First-principles data

## BaMg2Zn2Ge2 (R-3m), Ga substituting for Ge, 1 in 8
r²SCAN results
substitution energy: 0.05 eV